{"formula": "1,3-cyclohexadiene on (CH3)3CN-precovered Mo(110), 2.9 (CH3)3CN per nm²", "case": "1.75 nm² cell, chd: 1,3-cyclohexadiene", "xc": "RPBE//rev-vdW-DF2", "remark": "the same calculation in rev-vdW-DF2 missed its lab check on clean surfaces; the clean surface's cell may differ in width", "adsorption energy difference from the bare surface (positive if weaker) [eV]": 2.33}
{"formula": "N(CH3)2-precovered (3.9 nm⁻²), Si-terminated TaSi2(10-12) with adsorbed Si2H6", "case": "surface cell area 1.53 nm²", "xc": "r²SCAN+rVV10//rev-vdW-DF2", "remark": "the same calculation in rev-vdW-DF2 missed its lab check on clean surfaces; an adsorbed state may be short-lived; an adsorbate has partly split; it may split as it lands; it binds differently on the clean surface", "adsorption energy difference from the bare surface (positive if weaker) [eV]": 1.25}
{"formula": "CHOH on Cp-precovered Ru(10-15) (1.8 Cp/nm²)", "case": "surface cell area 1.69 nm²", "xc": "optB88-vdW//rev-vdW-DF2", "remark": "the same calculation in rev-vdW-DF2 missed its lab check on clean surfaces; the clean surface's cell may differ in width", "adsorption energy difference from the bare surface (positive if weaker) [eV]": -0.08}
{"formula": "adsorbed SiHCl3 on Me-amd-precovered (1.9 nm⁻²) Ni/Si-terminated NiSi(111)", "case": "1.54 nm² cell, Me-amd: N,N'-dimethylacetamidinate", "xc": "r²SCAN+rVV10//rev-vdW-DF2", "remark": "the same calculation in rev-vdW-DF2 missed its lab check on clean surfaces; the clean surface's cell may differ in width", "adsorption energy difference from the bare surface (positive if weaker) [eV]": -0.21}